Computed values

At the r²SCAN level, thortveitite-type scandium pyrogermanate (No. 12) shows an average Bader charge of Sc of 2.16 e, an average Bader charge of Ge of 2.54 e and an average Bader charge of O of -1.34 e.

At the r²SCAN level, Ho2Mn12P7 (P-6) shows an average Bader charge of Ho of 1.59 e, an average Bader charge of Mn of 0.58 e and an average Bader charge of P of -1.45 e.

At the r²SCAN level, Ca5Ag2Sn (I4/mcm) shows an average Bader charge of Ca of 1.29 e, an average Bader charge of Ag of -1.84 e and an average Bader charge of Sn of -2.76 e.

At the r2SCAN+U level, the gadolinium nickel oxide GdNi2O4 (No. 227) shows an average Bader charge of Gd of 2.04 e, an average Bader charge of Ni of 1.38 e and an average Bader charge of O of -1.20 e.

At the r2SCAN+rVV10 level, C8H8K2O8Zn (C2/c) shows an average Bader charge of K of 0.89 e, an average Bader charge of Zn of 1.37 e, an average Bader charge of H of 0.05 e, an average Bader charge of C of 0.85 e and an average Bader charge of O of -1.29 e.

At the r2SCAN+rVV10 level, C13H16ClN5O3PtS (No. 2) shows an average Bader charge of Cl of -0.57 e.

According to r2SCAN+rVV10, CsRb2SbI6 (R3) has an average Bader charge of Cs of 0.81 e, an average Bader charge of Rb of 0.84 e, an average Bader charge of Sb of 1.11 e and an average Bader charge of I of -0.60 e.

At the r²SCAN level, the Ta-Ru-Rh compound Ta5Ru6Rh (No. 71) shows an average Bader charge of Ta of 1.35 e, an average Bader charge of Ru of -1.02 e and an average Bader charge of Rh of -0.62 e.